DFT results

r²SCAN+rVV10 gives the Y_{In} defect in indium germanate in Fd-3m (1 in 8) (remark: doubtful: it includes the strain energy of another functional's geometry) a substitution energy of -5.5 eV.
r²SCAN gives RuCo₅Ni(11-20) in R3m (3.8 Å film) a DOS within ~0.2 eV of EF of 1.057 states/eV per atom, a spin polarization near the Fermi level of -57.91 % and a largest on-site spin moment of 2.155 μB.
MGGAC predicts that VNiP in P-62m has a DOS within ~0.4 eV of EF of 0.833 states/eV per atom.
HSE06 gives La₆In₂N(111) in Fm-3m (11.6 Å film) (remark: doubtful: it includes the strain energy of another functional's geometry) a specific surface energy of 0.8 J/m^2.
PBEsol predicts that ordered Cs₂PbCl₂I₁.₅Br₀.₅ in Amm2 has a harmonic mean of the directional hole effective masses of 0.419 m₀ and an excess enthalpy over a mechanical mixture of I4/mmm Cs₂PbCl₂Br₂ and I4/mmm Cs₂PbCl₂I₂ of 1.493 meV per atom.
r²SCAN gives Y3PtZn3Si2 in P-62m an E_f of -0.8 eV per atom.
PBEsol predicts that Zr₃ScCo₈Al₄ in Pm-3m has a vt (polycrystal) of 3.083 km s⁻¹ and a Debye temperature derived from elastic moduli of 433.1 K.
LDA gives MgIn₂Po₄(101) in I-42m (5.7 Å film) an E_vac − E_VBM of 5.2 eV.
r²SCAN+rVV10 gives the v_{Co}[0] defect (site 2 of 3) in Co₅PdNi₆ in Cmmm (36-atom cell) a DOS within ~0.4 eV of EF of 0.877 states/eV per atom, a spin polarization near the Fermi level of -69.77 %, a cell spin magnetic moment of 40.91 μB and a largest on-site spin moment of 2.106 μB.
HSE06 gives SnGe3Si in Cm a DOS within ~0.4 eV of EF of 0.024 states/eV per atom.
r²SCAN+rVV10 predicts that S substituting for Cl (next to 1 Mg and 2 Mn) in a sheet of Mg2MnCl6 (1 in 18) (remark: doubtful) has an EA of 6.2 eV.
PBEsol predicts that Fe₄Pd₄Ni in I4/mmm has a unit cell dimension a of 8.030 Å, a lattice parameter c of 3.601 Å, a D_calc of 10.12 g/cm^3, an average nearest-neighbor distance of 2.584 Å and a smallest interatomic separation of 2.566 Å.
r²SCAN predicts that CaZnIn in P-62m has an E_f of -0.3 eV per atom.
r²SCAN predicts that a neutral As vacancy in a sheet of AsP (32-atom cell) (remark: doubtful: a missing or small moment may come from starting with too little spin, or none) has a work function Φ of 5.6 eV.
GFN1-xTB (tight binding) gives W3Se2S3Te in Cm (remark: doubtful: it relaxed to a cell whose proportions differ from the given one's by over 8%) an average volume per atom of 18 Å³ per atom.
PBEsol gives AuCu3-type Pu₃Ga(311) (8.0 Å film) (remark: not the ground state) a net magnetic moment μ of 4.3 μB per atom.
r²SCAN+SOC gives Ca₂Rh(101) in I4/mcm (9.2 Å film) a work function Φ of 2.9 eV.
r²SCAN predicts that the v_{Ge}[0] defect (3-fold site) in Ge₂Si₅C₅ in P3m1 (48-atom cell) has a DOS within ~0.4 eV of EF of 0.181 states/eV per atom.
HSE06 predicts that MgCdZnTe₃(010) in Cm (8.9 Å film) has a specific surface energy of 0.3 J/m^2.
HSEsol predicts that titanium dichloride in C2/m has a calculated direct band gap of 0.912 eV.
MACE-MPA-0 (machine-learned potential) predicts that the Va_{Ru}[0] defect (4-fold site) in V₂Ru₃In in P4/mmm (24-atom cell, from the pure elements) has a formation energy of 1.4 eV.
HISS gives the (101) surface of Y3Pt2Ni in P4/mmm (13.0 Å film) a DOS within ~0.2 eV of EF of 0.486 states/eV per atom.
HSE06 predicts that LaPdCuSn₂(100) in P4/nmm (9.0 Å film) has a DOS within ~0.2 eV of EF of 0.506 states/eV per atom.
TASK gives Cs₂AgAuTe₂(11-20) in P-6m2 (7.1 Å film) a calculated direct band gap of 2.713 eV.